{"compound": "H3Sn2PCO3Cl2", "space_group": "P-1, #2", "system": "Ge_{P}, 1/4 substitution", "method": "HSE06 hybrid DFT", "remark": "doubtful: it includes the strain energy of another functional's geometry", "ΔE_sub [eV]": 3.90}
{"compound": "ZnHgSTe", "space_group": "P63mc, #186", "system": "Se_{Te}, 1/8 substitution", "method": "DFT-LDA", "remark": "doubtful: it includes the strain energy of another functional's geometry", "ΔE_sub [eV]": -0.50}
{"compound": "NbS", "space_group": "P-3m1", "system": "Hf substituting for Nb, 1 in 18", "method": "r2SCAN meta-GGA", "ΔE_sub [eV]": -1.02}
{"compound": "T′-phase CuLa2O4", "system": "Pd_{Cu}, 1/5 substitution", "method": "HSE06 hybrid DFT", "remark": "doubtful: it includes the strain energy of another functional's geometry", "ΔE_sub [eV]": -0.20}
{"compound": "chalcopyrite SnZnP2", "system": "Mo_{Zn}, 1/8 substitution", "method": "MS2", "remark": "doubtful: it includes the strain energy of another functional's geometry", "ΔE_sub [eV]": 2.12}
{"compound": "Ba3SrNb2O9", "space_group": "P-3m1", "system": "Hf substituting for Nb, 1 in 4", "method": "DFT-LDA", "remark": "doubtful: it includes the strain energy of another functional's geometry", "ΔE_sub [eV]": 0.72}
{"compound": "InPS2Se2", "space_group": "P1, #1", "system": "Si_{In}, 1/6 substitution", "method": "HSE06 hybrid DFT", "remark": "doubtful: it includes the strain energy of another functional's geometry", "ΔE_sub [eV]": 1.93}
{"compound": "AgZr4", "space_group": "I4/mmm, #139", "system": "Cd_{Ag}, 1/5 substitution", "method": "DFT (PBEsol)", "ΔE_sub [eV]": 0.00}
{"compound": "Ni4TiP2", "space_group": "P42/mnm, #136", "system": "As_{P}, 1/8 substitution", "method": "PET-OMat-S (machine-learned potential)", "ΔE_sub [eV]": 1.07}
{"compound": "D019 Ti3In", "space_group": "P63/mmc", "system": "Mn substituting for Ti, 1 in 18", "method": "DFT-LDA", "remark": "doubtful: it includes the strain energy of another functional's geometry", "ΔE_sub [eV]": 1.53}
{"compound": "La2Pd3AgP4", "space_group": "C222", "system": "Cu substituting for Pd (4-fold site), 1 in 9", "method": "r2SCAN+SOC", "remark": "doubtful: it includes the strain energy of another functional's geometry", "ΔE_sub [eV]": 0.76}
{"compound": "AlSe", "space_group": "P63mc, #186", "system": "As_{Se} (site 4 of 4), 1/24 substitution", "method": "BEEF-vdW", "remark": "doubtful: it includes the strain energy of another functional's geometry", "ΔE_sub [eV]": 1.86}
{"compound": "Y4Sb3Bi", "space_group": "Pm-3m, #221", "system": "As_{Bi}, 1/4 substitution", "method": "DFT-LDA", "remark": "doubtful: it includes the strain energy of another functional's geometry", "ΔE_sub [eV]": -1.09}
{"compound": "In9Rh2Ba", "space_group": "P6/mmm, #191", "system": "Ag_{Rh}, 1/4 substitution", "method": "HSE06 hybrid DFT", "ΔE_sub [eV]": 2.61}
{"compound": "hexagonal Ti5Si3", "system": "W_{Si}, 1/12 substitution", "method": "r2SCAN+D3(BJ)-ATM", "ΔE_sub [eV]": 3.53}
{"compound": "D019 Ir3W", "system": "Ru_{Ir}, 1/18 substitution", "method": "DFT-LDA", "remark": "doubtful: it includes the strain energy of another functional's geometry", "ΔE_sub [eV]": 0.00}